Within r2SCAN, Gd<sub>4</sub>KH<sub>3</sub>Br<sub>8</sub> (No. 11) is found to have a density of 5.18 g/cm^3, an E<sub>hull</sub> (compound itself excluded from the hull) of 49 meV/atom and a cohesive energy of 3.87 eV atom⁻¹. The (0001) surface of Co6Ni6H5 (P-3m1) was studied in r2SCAN, where its surface energy γ equals 1.1 J m⁻². Rh<sub>3</sub>MnSb<sub>4</sub> (No. 11) was studied in r2SCAN+rVV10, where its E<sub>form</sub> equals -0.4 eV atom⁻¹. Within r2SCAN, Cs2SiAs2 (Ibam) is found to have a density of 4.08 g/cm^3, an E<sub>hull</sub> (compound itself excluded from the hull) of -99 meV/atom and a cohesive energy of 2.96 eV atom⁻¹.